Relaxed structures from a DFT study of Ca on B's site in Al7BN8 (Cm)

They can include metastable forms and reference structures, such as a clean host or a free molecule. Learned potentials proposed many of the starting structures, and made any amorphous part.

A periodic cell (Al42B5CaN48, charge -1), relaxed in r2SCAN with forces of up to 0.15 eV/Å left:
96
Lattice="9.7657 0 0.0055 4.8829 -9.1373 0.0027 -0.0177 0 -10.5579" pbc="T T T"
Al 5.004 -6.077 -10.54
N 12.904 -6.089 -10.538
N 8.021 -3.05 -10.541
Al 9.888 -3.062 -10.536
Al 0.017 0 -10.549
N 3.114 -0.001 -10.507
Al 5.003 0 -10.544
N 10.424 -7.593 -9.699
Al 12.269 -7.59 -9.68
Al 7.379 -7.544 -9.724
Al 2.497 -1.595 -9.726
N 5.539 -1.545 -9.703
Al 7.384 -1.55 -9.683
N 5.486 -7.623 -9.631
Al 2.489 -4.617 -9.633
N 10.369 -4.601 -9.619
N 5.486 -4.538 -9.622
Al 7.372 -4.523 -9.63
N 10.37 -1.514 -9.628
N 8.109 -7.237 -8.086
N 3.226 -1.901 -8.087
Al 4.84 -7.587 -7.864
Al 9.915 -7.526 -7.919
Al 5.033 -1.612 -7.921
Al 9.723 -1.552 -7.861
N 12.699 -7.483 -7.813
N 3.024 -4.802 -7.785
Al 4.928 -4.584 -7.849
Al 9.812 -4.555 -7.846
N 7.908 -4.339 -7.781
N 7.815 -1.657 -7.817
N 5.535 -6.103 -7.002
N 10.606 -6.056 -6.985
B 12.208 -6.098 -7.006
Al 7.383 -5.975 -7.014
Al 2.501 -3.165 -7.017
N 5.723 -3.083 -6.988
B 7.325 -3.044 -7.008
N 10.419 -3.035 -7
N 0.376 0 -7.019
Ca 2.637 0.001 -7.044
N 5.412 0 -6.993
Al 7.354 -0.002 -6.97
N 12.767 -6.101 -5.388
N 7.885 -3.039 -5.39
Al 4.891 -6.104 -5.278
N 7.997 -6.103 -5.26
Al 9.882 -6.09 -5.254
N 3.116 -3.037 -5.263
Al 5.001 -3.05 -5.255
Al 9.774 -3.035 -5.276
Al 0.018 -0.001 -5.236
Al 4.943 -0.001 -5.151
N 7.908 -0.001 -5.204
N 3.133 -0.001 -4.859
Al 2.499 -4.552 -4.381
N 5.501 -4.6 -4.364
Al 7.382 -4.587 -4.378
N 10.383 -4.539 -4.363
N 5.481 -7.599 -4.34
Al 7.376 -7.557 -4.25
N 10.413 -7.586 -4.319
Al 12.264 -7.618 -4.332
Al 2.493 -1.583 -4.254
N 5.53 -1.551 -4.322
Al 7.381 -1.521 -4.334
N 10.364 -1.539 -4.338
Al 4.957 -7.623 -2.56
Al 9.839 -7.584 -2.562
Al 4.959 -4.566 -2.589
Al 9.842 -4.573 -2.587
N 3.047 -4.469 -2.552
Al 4.955 -1.555 -2.564
Al 9.842 -1.515 -2.558
N 12.813 -7.744 -2.495
N 7.929 -4.672 -2.549
N 7.933 -1.397 -2.497
N 7.924 -7.426 -2.441
N 3.04 -1.714 -2.445
N 5.705 -6.081 -1.737
B 7.36 -6.063 -1.711
N 10.437 -6.072 -1.709
Al 12.275 -6.088 -1.7
B 2.477 -3.078 -1.714
N 5.554 -3.066 -1.711
Al 7.391 -3.052 -1.702
N 10.588 -3.056 -1.733
N 0.683 0 -1.714
Al 2.523 -0.002 -1.703
N 5.704 0 -1.747
B 7.355 -0.002 -1.718
N 7.866 -6.024 -0.186
N 2.982 -3.116 -0.189
N 7.907 -0.002 -0.133
Al 9.765 -6.087 0.003
Al 4.881 -3.053 0.001

A periodic cell (Al42B5CaN48, charge +1), relaxed in r2SCAN with forces of up to 0.27 eV/Å left:
96
Lattice="9.7657 0 0.0055 4.8829 -9.1373 0.0027 -0.0177 0 -10.5579" pbc="T T T"
Al 4.876 -9.125 -10.518
N 7.991 -9.1 -10.513
Al 9.888 -9.136 -10.522
Al 5.018 -6.076 -10.54
N 12.921 -6.08 -10.526
Al 4.879 -3.072 -10.539
Al 9.872 -3.059 -10.524
N 8.009 -3.023 -10.532
Al 2.449 -1.534 -9.904
Al 7.417 -7.461 -9.793
N 10.419 -7.583 -9.73
Al 12.242 -7.571 -9.694
Al 7.31 -1.557 -9.653
N 5.526 -7.623 -9.601
Al 2.483 -4.62 -9.616
N 10.367 -4.593 -9.621
N 5.513 -4.549 -9.615
Al 7.395 -4.515 -9.63
N 5.409 -1.557 -9.602
N 10.409 -1.502 -9.578
N 8.195 -7.089 -8.178
Al 4.723 -7.474 -7.905
Al 9.983 -7.497 -7.926
N 12.667 -7.339 -7.852
Al 9.646 -1.589 -7.85
N 3.056 -4.657 -7.791
Al 4.964 -4.555 -7.838
Al 9.825 -4.531 -7.841
N 7.928 -4.293 -7.787
N 7.776 -1.686 -7.828
Al 5.154 -1.494 -7.744
Ca 7.073 -8.793 -7.387
Al 7.411 -5.906 -7.052
N 3.357 -1.479 -7.138
N 4.898 -9.094 -7.041
Al 12.456 -9.079 -6.972
N 10.552 -9.027 -7.03
N 5.56 -6.11 -7.002
B 12.182 -6.056 -7.005
N 10.617 -5.998 -6.974
N 5.736 -3.088 -6.954
B 7.324 -3.034 -7.015
N 10.437 -3.002 -6.982
Al 2.508 -3.126 -6.84
N 3.23 -0.574 -5.678
N 12.75 -6.163 -5.357
N 7.894 -3.043 -5.378
Al 4.875 -6.126 -5.28
N 8.001 -6.103 -5.3
Al 9.882 -6.112 -5.263
Al 9.775 -3.059 -5.255
Al 5.028 -0.086 -5.327
Al 4.983 -3.105 -5.227
Al 9.73 -0.037 -5.203
N 3.124 -3.234 -5.134
N 7.889 -0.03 -5.14
N 5.527 -7.653 -4.363
N 10.305 -7.674 -4.353
Al 7.385 -4.571 -4.387
Al 12.196 -7.672 -4.322
N 5.518 -4.653 -4.344
Al 12.231 -4.662 -4.298
N 10.358 -4.579 -4.338
Al 2.504 -1.716 -4.344
N 5.513 -1.579 -4.321
Al 7.361 -1.547 -4.315
N 10.391 -1.548 -4.34
Al 7.336 -7.406 -4.243
Al 4.94 -7.645 -2.561
Al 9.849 -7.626 -2.561
N 7.91 -4.685 -2.553
Al 4.95 -4.569 -2.58
Al 9.825 -4.594 -2.573
Al 4.96 -1.56 -2.566
Al 9.842 -1.52 -2.558
N 12.795 -7.75 -2.492
N 7.942 -7.516 -2.515
N 3.033 -4.47 -2.484
N 3.039 -1.669 -2.498
N 7.934 -1.408 -2.482
N 5.707 -6.097 -1.75
N 10.433 -6.098 -1.726
Al 12.268 -6.104 -1.671
B 7.332 -5.992 -1.728
B 2.451 -3.11 -1.739
N 5.544 -3.069 -1.695
N 10.592 -3.06 -1.72
Al 7.383 -3.05 -1.696
N 0.665 -0.009 -1.685
Al 2.5 -0.005 -1.73
N 5.711 -0.027 -1.726
B 7.349 -0.03 -1.71
N 7.876 -5.989 -0.257
N 3 -3.097 -0.133
N 7.884 -0.015 -0.094
Al 9.772 -6.079 -0.008

A periodic cell (Al42B5CaN48, atomic moments summing to 0.7 μB), relaxed in r2SCAN with forces of up to 0.19 eV/Å left:
96
Lattice="9.7657 0 0.0055 4.8829 -9.1373 0.0027 -0.0177 0 -10.5579" pbc="T T T"
Al 5.009 -6.078 -10.547
N 12.909 -6.095 -10.54
Al 9.891 -3.064 -10.543
N 8.025 -3.047 -10.543
N 3.118 -0.002 -10.505
Al 5.007 -0.002 -10.547
N 10.418 -7.592 -9.692
Al 12.266 -7.595 -9.694
Al 7.382 -7.544 -9.739
Al 2.497 -1.596 -9.742
N 5.532 -1.55 -9.698
Al 7.379 -1.549 -9.696
N 5.491 -7.63 -9.632
Al 2.49 -4.624 -9.641
N 10.371 -4.6 -9.619
N 5.49 -4.542 -9.622
Al 7.376 -4.52 -9.638
N 10.373 -1.511 -9.628
N 8.097 -7.24 -8.084
N 3.215 -1.903 -8.083
Al 4.83 -7.548 -7.889
Al 9.91 -7.528 -7.916
Al 4.939 -4.586 -7.851
Al 5.033 -1.611 -7.919
Al 9.709 -1.59 -7.886
N 12.697 -7.492 -7.811
N 3.031 -4.81 -7.791
Al 9.819 -4.558 -7.848
N 7.913 -4.334 -7.786
N 7.808 -1.652 -7.815
Ca 7.487 -9.133 -7.06
N 5.541 -6.106 -6.998
N 10.608 -6.063 -6.987
B 12.213 -6.092 -6.995
Al 7.387 -5.963 -7.008
Al 2.5 -3.18 -7.008
N 5.723 -3.081 -6.99
B 7.327 -3.049 -7.002
N 10.42 -3.035 -6.996
N 0.295 -0.001 -7.02
N 5.391 -0.002 -6.995
Al 7.322 -0.004 -6.97
N 12.767 -6.101 -5.389
N 7.883 -3.038 -5.393
Al 4.891 -6.098 -5.274
N 7.999 -6.101 -5.261
Al 5.004 -3.05 -5.252
N 3.117 -3.038 -5.264
Al 9.773 -3.043 -5.27
Al 9.886 -6.091 -5.25
Al 0.01 0 -5.193
Al 4.93 -0.001 -5.155
N 7.905 -0.002 -5.217
N 3.109 -0.003 -4.887
Al 2.502 -4.552 -4.376
N 5.506 -4.6 -4.365
Al 7.386 -4.586 -4.373
N 10.387 -4.542 -4.362
N 5.484 -7.596 -4.344
N 10.409 -7.596 -4.324
Al 12.262 -7.616 -4.331
N 5.525 -1.544 -4.327
Al 7.378 -1.524 -4.332
N 10.367 -1.543 -4.343
Al 7.379 -7.551 -4.25
Al 2.496 -1.59 -4.25
Al 4.959 -7.623 -2.559
Al 9.845 -7.586 -2.56
Al 4.964 -4.566 -2.588
Al 9.846 -4.575 -2.585
Al 4.961 -1.555 -2.562
Al 9.844 -1.517 -2.557
N 12.815 -7.748 -2.5
N 7.933 -4.675 -2.547
N 3.052 -4.468 -2.55
N 7.935 -1.395 -2.502
N 7.929 -7.432 -2.444
N 3.044 -1.712 -2.445
N 5.711 -6.084 -1.74
B 7.364 -6.063 -1.716
N 10.444 -6.074 -1.712
Al 12.28 -6.09 -1.703
B 2.48 -3.078 -1.716
N 5.56 -3.066 -1.715
Al 7.396 -3.053 -1.706
N 10.594 -3.055 -1.735
N 0.687 -0.001 -1.718
Al 2.526 -0.002 -1.703
N 5.707 -0.001 -1.747
B 7.355 -0.003 -1.725
N 7.872 -6.025 -0.188
N 2.989 -3.12 -0.187
N 7.906 -0.004 -0.136
Al 9.772 -6.083 -0.004
Al 4.889 -3.06 -0.007
Al 0.033 -0.002 -0.002

A periodic cell (Al105B14CaN120, charge -1), relaxed in r2SCAN:
240
Lattice="9.7746 -9.1373 5.2844 -9.7746 -9.1373 -5.2844 4.8652 -9.1373 -10.5552" pbc="T T T"
N -1.682 -20.196 -13.369
N -1.682 -16.354 -13.369
Al -4.932 -16.695 -13.156
Al 0.035 -22.868 -13.123
Al 0.035 -13.682 -13.123
N 0.848 -21.361 -12.268
Ca -2.303 -18.275 -12.333
N 0.491 -18.275 -12.272
N -4.248 -15.221 -12.276
N 0.848 -15.189 -12.268
Al -2.4 -15.091 -12.284
N 2.986 -21.33 -10.667
N 2.986 -15.22 -10.667
N -1.926 -12.174 -10.666
Al -4.912 -15.235 -10.56
Al -0.032 -12.181 -10.552
N 3.115 -24.361 -10.532
Al 0.108 -21.318 -10.529
Al 4.874 -21.328 -10.543
N 3.087 -18.275 -10.538
N -1.778 -15.239 -10.535
Al 0.109 -15.232 -10.529
Al 4.874 -15.222 -10.543
N 3.115 -12.189 -10.532
Al 4.87 -9.138 -10.533
Al 0.018 -18.275 -10.428
N -1.79 -18.275 -10.138
Al 2.452 -10.704 -9.651
N 5.486 -25.902 -9.63
Al 2.473 -22.872 -9.639
N 5.494 -22.823 -9.626
N 0.645 -19.811 -9.603
Al 2.502 -19.783 -9.63
N 5.468 -19.818 -9.628
Al 2.502 -16.767 -9.629
N -4.307 -16.726 -9.624
N 0.645 -16.739 -9.604
N 5.469 -16.732 -9.628
N -4.285 -13.736 -9.642
Al -2.404 -13.733 -9.638
N 0.591 -13.678 -9.631
Al 2.474 -13.679 -9.639
N 5.493 -13.727 -9.626
N 0.581 -10.684 -9.64
N 5.486 -10.648 -9.63
Al -2.415 -16.685 -9.521
Al 4.934 -22.843 -7.852
Al -4.821 -13.7 -7.863
Al 0.051 -13.72 -7.851
Al 4.933 -13.707 -7.852
Al -4.819 -10.67 -7.862
Al 4.842 -10.718 -7.871
N 3.018 -22.953 -7.801
N 7.895 -22.59 -7.773
N 7.905 -19.892 -7.793
Al 0.055 -19.822 -7.84
Al 4.938 -19.781 -7.844
Al 9.82 -19.801 -7.844
N 3.028 -19.669 -7.786
N 3.028 -16.881 -7.786
Al 4.939 -16.77 -7.844
Al 0.055 -16.728 -7.84
N 7.905 -16.659 -7.793
Al 9.82 -16.749 -7.844
N 7.895 -13.961 -7.773
N -1.858 -13.827 -7.794
N 3.018 -13.598 -7.8
N 2.954 -10.851 -7.814
N -6.736 -10.782 -7.813
Al 0.078 -10.644 -7.85
N -1.846 -10.533 -7.796
N 2.954 -7.424 -7.814
N -1.867 -16.564 -7.705
N 0.646 -21.328 -6.973
Al 2.485 -21.317 -6.974
N 5.682 -21.307 -7.01
B 7.331 -21.294 -7.011
N 10.415 -21.31 -6.982
N 0.799 -18.275 -7.009
B 2.441 -18.275 -6.995
N 5.527 -18.276 -6.981
Al 7.364 -18.276 -6.966
N 10.58 -18.275 -6.999
B 7.331 -15.257 -7.011
N -4.084 -15.227 -7
B -2.436 -15.236 -6.961
N 0.646 -15.222 -6.973
Al 2.485 -15.234 -6.974
N 5.682 -15.243 -7.01
N 10.415 -15.24 -6.982
Al 7.374 -12.323 -6.999
B -7.312 -12.217 -7.018
N -4.229 -12.187 -7.01
Al -2.389 -12.182 -6.982
N 0.79 -12.194 -7.006
B 2.413 -12.181 -7.012
N 5.527 -12.192 -6.991
N -4.064 -9.137 -7.025
B -2.422 -9.137 -7.005
N 0.695 -9.137 -6.999
Al 2.572 -9.137 -6.976
N 5.19 -9.138 -7.019
N -6.788 -12.233 -5.506
N 2.966 -18.275 -5.398
N 12.736 -18.275 -5.373
N -1.922 -15.214 -5.358
N 7.849 -15.239 -5.382
N 2.958 -12.175 -5.399
N -1.866 -9.137 -5.424
N 2.958 -6.099 -5.399
N 3.128 -21.32 -5.251
Al 5.006 -21.319 -5.251
Al 4.867 -18.275 -5.267
Al -0.021 -15.225 -5.261
N 3.128 -15.229 -5.251
Al 5.006 -15.23 -5.251
Al 9.743 -15.231 -5.267
Al -4.887 -12.178 -5.291
N -1.752 -12.195 -5.257
Al 0.114 -12.195 -5.252
Al 4.862 -12.177 -5.275
N 7.996 -12.173 -5.25
Al -4.739 -9.138 -5.261
Al 0.026 -9.137 -5.289
Al 0.114 -6.08 -5.253
Al 0.116 -18.275 -5.246
N 8.002 -18.275 -5.244
Al 9.872 -18.275 -5.249
N -6.636 -9.138 -5.238
N 3.028 -9.137 -5.188
Al 4.888 -9.137 -5.211
Al -7.265 -10.729 -4.464
Al -7.265 -7.546 -4.465
N 0.604 -19.823 -4.351
Al 2.487 -19.829 -4.364
N 5.491 -19.772 -4.353
Al 7.373 -19.764 -4.351
Al -2.398 -16.781 -4.35
N 5.491 -16.778 -4.354
Al 7.373 -16.785 -4.351
N 0.604 -16.727 -4.351
Al 2.487 -16.721 -4.364
N 10.355 -16.729 -4.355
Al 12.226 -16.709 -4.367
N 0.61 -13.732 -4.35
Al 2.488 -13.732 -4.376
N 5.489 -13.676 -4.358
Al 7.37 -13.68 -4.354
N -4.201 -10.684 -4.412
Al -2.347 -10.681 -4.393
N -4.201 -7.592 -4.412
Al -2.348 -7.594 -4.393
N 0.61 -4.543 -4.351
Al 2.488 -4.543 -4.376
N -4.297 -13.675 -4.347
Al -2.409 -13.662 -4.35
N 10.365 -13.735 -4.347
N 5.468 -10.686 -4.34
N 0.574 -10.648 -4.34
Al 2.448 -10.642 -4.338
N 0.574 -7.627 -4.34
Al 2.449 -7.633 -4.339
Al 7.359 -10.727 -4.236
Al 0.074 -16.764 -2.57
Al 9.852 -16.769 -2.565
Al 4.955 -16.741 -2.578
Al 0.071 -13.692 -2.578
Al 4.953 -13.712 -2.579
Al 9.825 -13.693 -2.567
Al -4.741 -10.758 -2.646
Al 0.042 -10.667 -2.562
Al 4.935 -10.65 -2.56
Al 0.042 -7.608 -2.563
Al 4.935 -7.624 -2.561
Al -4.741 -7.517 -2.646
Al 0.071 -4.583 -2.578
N -1.845 -16.88 -2.508
N 7.928 -16.879 -2.511
N 3.038 -16.631 -2.529
N 3.034 -13.808 -2.545
N -1.841 -13.583 -2.515
N 7.915 -13.585 -2.51
N -1.878 -10.772 -2.514
N 3.022 -10.533 -2.504
N 3.022 -7.741 -2.504
N -1.878 -7.503 -2.514
N -1.841 -4.693 -2.515
N 3.034 -4.467 -2.544
N 7.908 -10.848 -2.42
N 0.661 -18.275 -1.701
Al 2.506 -18.275 -1.699
Al -2.385 -15.229 -1.702
N 0.815 -15.221 -1.742
B 2.463 -15.195 -1.734
N 5.546 -15.225 -1.726
Al 7.386 -15.23 -1.698
N 10.565 -15.218 -1.722
B 12.188 -15.231 -1.728
B -2.425 -12.213 -1.696
N 0.65 -12.179 -1.709
Al 2.492 -12.18 -1.699
N 5.691 -12.185 -1.716
B 7.338 -12.176 -1.677
Al -2.464 -9.137 -1.698
N 0.81 -9.137 -1.728
B 2.443 -9.137 -1.707
N 5.538 -9.137 -1.706
Al 7.381 -9.137 -1.683
B -2.425 -6.062 -1.697
N 0.65 -6.096 -1.709
Al 2.492 -6.095 -1.699
N 0.815 -3.054 -1.742
Al -2.385 -3.046 -1.701
N 2.986 -15.18 -0.222
N 7.853 -12.198 -0.074
N 2.976 -9.138 -0.113
Al 0.126 -15.221 0.018
Al 4.888 -15.234 -0.007
N 8.022 -15.217 0.027
N 3.126 -12.173 0.029
Al 5.003 -12.184 0.035
Al 9.754 -12.187 0.024
Al 0.109 -9.138 0.021
Al 4.877 -9.138 0.012
N 8.013 -9.137 0.047
N 3.126 -6.103 0.029
Al 5.003 -6.091 0.035
Al 0.126 -3.054 0.019
Al 7.366 -13.75 0.935
Al 2.51 -13.672 0.919
N 5.478 -13.737 0.937
Al 2.489 -10.684 0.921
N 5.494 -10.635 0.933
Al 7.376 -10.631 0.934
Al 2.489 -7.592 0.922
N 5.494 -7.64 0.933
Al 2.509 -4.604 0.919
Al 9.848 -10.649 2.714
N 7.929 -10.532 2.776
B 7.346 -9.138 3.578

A periodic cell (Al42B5CaN48, charge -1), relaxed in HSE06:
96
Lattice="9.7657 0 0.0055 4.8829 -9.1373 0.0027 -0.0177 0 -10.5579" pbc="T T T"
Al 0.017 -0.001 -10.551
Al 5.006 -6.078 -10.54
N 12.904 -6.088 -10.538
N 8.021 -3.051 -10.541
Al 9.89 -3.061 -10.538
N 3.114 -0.001 -10.509
Al 5.004 -0.001 -10.546
N 10.422 -7.592 -9.702
Al 12.268 -7.589 -9.68
Al 7.379 -7.543 -9.729
Al 2.497 -1.596 -9.732
Al 7.385 -1.55 -9.683
N 5.539 -1.547 -9.705
N 5.486 -7.625 -9.631
Al 2.489 -4.618 -9.633
N 10.367 -4.601 -9.619
N 5.485 -4.538 -9.622
Al 7.372 -4.521 -9.63
N 10.37 -1.514 -9.629
N 8.108 -7.231 -8.087
N 3.226 -1.908 -8.09
Al 4.839 -7.584 -7.865
Al 9.918 -7.527 -7.919
Al 5.036 -1.613 -7.922
Al 9.722 -1.556 -7.863
N 12.698 -7.479 -7.81
N 3.023 -4.811 -7.783
Al 4.93 -4.586 -7.848
Al 9.814 -4.554 -7.844
N 7.907 -4.328 -7.779
N 7.815 -1.658 -7.814
N 5.538 -6.103 -7.002
N 10.609 -6.056 -6.985
B 12.208 -6.1 -7.01
Al 7.384 -5.966 -7.012
Al 2.501 -3.173 -7.016
N 5.727 -3.084 -6.988
B 7.325 -3.04 -7.012
N 10.421 -3.035 -7
N 0.377 -0.001 -7.02
Ca 2.633 0 -7.041
N 5.404 -0.002 -6.992
Al 7.346 -0.001 -6.968
N 12.763 -6.102 -5.393
N 7.881 -3.037 -5.395
Al 4.89 -6.103 -5.28
N 7.998 -6.102 -5.26
Al 9.884 -6.09 -5.253
Al 5.002 -3.05 -5.256
N 3.116 -3.037 -5.263
Al 9.773 -3.036 -5.277
Al 0.013 -0.001 -5.234
N 7.904 -0.001 -5.204
Al 4.94 -0.001 -5.149
N 3.127 -0.001 -4.857
Al 2.5 -4.551 -4.381
N 5.5 -4.6 -4.365
Al 7.382 -4.588 -4.378
N 10.383 -4.539 -4.362
N 5.478 -7.599 -4.342
N 10.411 -7.587 -4.317
Al 12.263 -7.619 -4.329
N 5.529 -1.552 -4.32
Al 7.38 -1.52 -4.332
N 10.361 -1.54 -4.34
Al 7.375 -7.552 -4.246
Al 2.492 -1.588 -4.249
Al 4.96 -7.624 -2.561
Al 9.84 -7.584 -2.559
Al 4.962 -4.564 -2.589
Al 9.845 -4.575 -2.586
Al 4.957 -1.555 -2.562
Al 9.844 -1.515 -2.558
N 12.814 -7.75 -2.49
N 7.929 -4.675 -2.546
N 3.047 -4.465 -2.549
N 7.933 -1.389 -2.493
N 7.923 -7.418 -2.436
N 3.039 -1.721 -2.439
N 5.71 -6.081 -1.737
B 7.362 -6.062 -1.711
N 10.44 -6.072 -1.707
Al 12.277 -6.089 -1.7
B 2.479 -3.077 -1.714
N 5.557 -3.066 -1.71
Al 7.394 -3.05 -1.703
N 10.593 -3.057 -1.734
N 0.686 0 -1.715
Al 2.525 -0.001 -1.704
N 5.709 -0.001 -1.747
B 7.357 -0.001 -1.718
N 7.862 -6.021 -0.192
N 2.98 -3.119 -0.195
N 7.904 -0.001 -0.137
Al 9.762 -6.085 0.002
Al 4.88 -3.055 -0.001

A periodic cell (Al42B5CaN48, charge +1), relaxed in HSE06 with forces of up to 0.18 eV/Å left:
96
Lattice="9.7657 0 0.0055 4.8829 -9.1373 0.0027 -0.0177 0 -10.5579" pbc="T T T"
Al 4.874 -9.124 -10.521
N 7.994 -9.1 -10.515
Al 5.018 -6.076 -10.539
N 12.919 -6.079 -10.526
Al 4.881 -3.073 -10.541
Al 9.873 -3.058 -10.525
N 8.009 -3.023 -10.532
Al 5.01 -0.001 -10.528
Al 2.44 -1.537 -9.937
Al 7.414 -7.46 -9.798
N 10.416 -7.582 -9.73
Al 12.242 -7.57 -9.693
Al 7.309 -1.558 -9.65
N 5.524 -7.624 -9.604
Al 2.484 -4.621 -9.612
N 10.367 -4.591 -9.622
N 5.513 -4.55 -9.615
Al 7.395 -4.511 -9.627
N 5.409 -1.559 -9.603
N 10.412 -1.502 -9.582
N 8.191 -7.089 -8.18
Al 4.724 -7.469 -7.907
Al 9.979 -7.495 -7.926
Al 9.647 -1.594 -7.853
N 12.665 -7.337 -7.844
N 3.055 -4.664 -7.785
Al 4.964 -4.56 -7.837
Al 9.828 -4.528 -7.841
N 7.926 -4.287 -7.781
N 7.779 -1.688 -7.821
Al 5.151 -1.496 -7.745
Ca 7.071 -8.808 -7.379
N 3.357 -1.476 -7.126
N 4.901 -9.094 -7.045
Al 12.443 -9.079 -6.966
N 10.544 -9.027 -7.03
N 5.559 -6.11 -6.997
B 12.182 -6.057 -7.006
N 10.62 -5.999 -6.975
Al 7.408 -5.904 -7.049
N 5.74 -3.09 -6.956
B 7.323 -3.032 -7.017
N 10.442 -3.001 -6.982
Al 2.512 -3.126 -6.84
N 3.224 -0.577 -5.687
N 12.745 -6.164 -5.363
N 7.893 -3.042 -5.383
Al 4.871 -6.126 -5.279
N 8 -6.105 -5.298
Al 9.884 -6.115 -5.262
Al 9.774 -3.06 -5.258
Al 5.017 -0.085 -5.326
Al 4.984 -3.101 -5.229
Al 9.729 -0.04 -5.203
N 3.122 -3.238 -5.13
N 7.887 -0.028 -5.138
N 5.526 -7.654 -4.364
N 10.303 -7.675 -4.351
Al 7.383 -4.571 -4.391
Al 12.193 -7.67 -4.317
N 5.514 -4.652 -4.345
Al 12.227 -4.666 -4.294
N 10.353 -4.579 -4.338
Al 2.507 -1.713 -4.343
N 5.513 -1.578 -4.324
N 10.391 -1.551 -4.341
Al 7.361 -1.547 -4.313
Al 7.333 -7.397 -4.233
Al 4.945 -7.645 -2.56
Al 9.855 -7.628 -2.56
N 7.909 -4.688 -2.552
Al 4.953 -4.565 -2.579
Al 9.828 -4.594 -2.571
Al 4.964 -1.56 -2.567
Al 9.848 -1.521 -2.558
N 12.799 -7.755 -2.487
N 7.946 -7.51 -2.51
N 3.033 -4.465 -2.481
N 3.04 -1.675 -2.495
N 7.937 -1.4 -2.478
N 5.713 -6.095 -1.748
N 10.434 -6.099 -1.724
Al 12.269 -6.104 -1.672
B 7.332 -5.985 -1.728
B 2.455 -3.11 -1.741
N 5.549 -3.067 -1.695
N 10.6 -3.062 -1.719
Al 7.387 -3.046 -1.696
N 0.67 -0.009 -1.686
Al 2.505 -0.003 -1.735
N 5.719 -0.03 -1.726
B 7.352 -0.028 -1.709
N 7.872 -5.985 -0.262
N 3 -3.103 -0.142
N 7.882 -0.016 -0.097
Al 9.77 -6.075 -0.008

A periodic cell (Al42B5CaN48, net moment 1 μB), relaxed in HSE06 with forces of up to 0.12 eV/Å left:
96
Lattice="9.7657 0 0.0055 4.8829 -9.1373 0.0027 -0.0177 0 -10.5579" pbc="T T T"
Al 5.014 -6.075 -10.55
Al 5.005 -0.002 -10.551
N 12.911 -6.098 -10.538
Al 9.897 -3.066 -10.546
N 8.028 -3.043 -10.54
N 3.116 -0.002 -10.51
N 10.415 -7.592 -9.697
Al 12.258 -7.598 -9.698
Al 7.389 -7.542 -9.74
Al 2.506 -1.6 -9.741
N 5.53 -1.549 -9.702
Al 7.372 -1.544 -9.701
N 5.492 -7.629 -9.629
Al 2.492 -4.625 -9.637
N 10.37 -4.599 -9.616
N 5.488 -4.542 -9.62
Al 7.375 -4.517 -9.634
N 10.374 -1.511 -9.625
N 8.089 -7.244 -8.081
N 3.207 -1.897 -8.082
Al 4.815 -7.508 -7.909
Al 9.899 -7.526 -7.921
Al 5.017 -1.615 -7.925
Al 9.691 -1.63 -7.906
N 12.696 -7.499 -7.807
N 3.031 -4.818 -7.783
Al 4.939 -4.579 -7.847
Al 9.823 -4.563 -7.844
N 7.915 -4.324 -7.78
N 7.807 -1.645 -7.811
Ca 2.603 -0.001 -7.057
N 5.545 -6.105 -6.998
N 10.614 -6.065 -6.986
B 12.211 -6.091 -6.995
Al 7.393 -5.96 -7.009
Al 2.509 -3.18 -7.013
N 5.728 -3.077 -6.99
B 7.326 -3.048 -7.001
N 10.426 -3.034 -6.996
N 0.263 -0.001 -7.014
N 5.383 -0.002 -6.994
Al 7.293 -0.004 -6.974
N 12.764 -6.101 -5.397
N 7.881 -3.04 -5.4
Al 4.888 -6.098 -5.276
N 8.002 -6.101 -5.261
Al 9.887 -6.091 -5.251
Al 5.005 -3.052 -5.254
N 3.12 -3.04 -5.265
Al 9.77 -3.044 -5.273
Al 4.915 -0.002 -5.153
N 7.918 -0.003 -5.233
Al 0.014 -0.002 -5.142
N 3.095 -0.003 -4.89
Al 2.503 -4.55 -4.377
N 5.504 -4.602 -4.367
Al 7.386 -4.59 -4.374
N 10.387 -4.54 -4.364
N 5.486 -7.592 -4.337
N 10.41 -7.598 -4.325
Al 12.262 -7.615 -4.335
N 5.527 -1.543 -4.329
Al 7.378 -1.528 -4.337
N 10.369 -1.549 -4.336
Al 7.385 -7.547 -4.243
Al 2.502 -1.596 -4.246
Al 4.965 -7.618 -2.55
Al 9.848 -7.585 -2.558
Al 4.967 -4.564 -2.59
Al 9.849 -4.577 -2.587
Al 4.965 -1.557 -2.562
N 12.818 -7.754 -2.502
N 7.935 -4.679 -2.545
N 3.053 -4.464 -2.55
Al 9.848 -1.524 -2.548
N 7.936 -1.388 -2.505
N 7.931 -7.423 -2.439
N 3.047 -1.72 -2.441
N 5.72 -6.08 -1.739
B 7.371 -6.061 -1.713
N 10.449 -6.074 -1.711
Al 12.285 -6.089 -1.704
B 2.487 -3.079 -1.715
N 5.566 -3.067 -1.714
Al 7.402 -3.053 -1.706
N 10.603 -3.06 -1.735
N 0.689 -0.002 -1.716
Al 2.53 -0.002 -1.705
N 5.715 -0.002 -1.749
B 7.359 -0.003 -1.731
N 7.87 -6.019 -0.19
N 2.986 -3.122 -0.192
N 7.905 -0.003 -0.146
Al 9.77 -6.081 -0.005
Al 4.886 -3.061 -0.008
Al 0.032 -0.002 0
